Calculated properties

Cs2ZnGe3Se8 in P212121, after r2SCAN+rVV10 structural relaxation by HSE06 hybrid DFT => computed minimum direct band gap 2.33 eV; vs experiment: band gap = 2.31 eV (orthorhombic)
L10 NbIr by optB88-vdW => aggregate shear modulus 104 GPa, polycrystalline elastic modulus E 275 GPa, isotropic Poisson ratio ν 0.324, C11 432 GPa, C12 142 GPa, C13 192 GPa; vs experiment: Young's modulus = 268 GPa (L1_0)